Calculated properties

Q: What does r2SCAN+rVV10 give for a surface O atom (bonded to Si, and to Si of the adsorbate; 0.6 Å below the adsorbate-free surface's top heavy atom; one of 3 alike) beside the adsorbed product of the step O-H* + (O)2SiHCl* → (O)3SiH* + HCl (earlier: SiHCl3 binds at O-H and loses Cl as HCl, then the grafted group loses Cl as HCl to another O-H) on amorphous SiO2 surface at a coverage of 4.1 OH per nm² (adsorbed at a surface density of 0.69 × 10¹⁴ per cm²) (remark: one small patch, and a learned potential made the glass; the surface is metastable, as it has a lower form; the product may have lower forms)?
A: The bond length O-Si is 1.64 Å and the bond length O-Si (to the adsorbate) is 1.65 Å.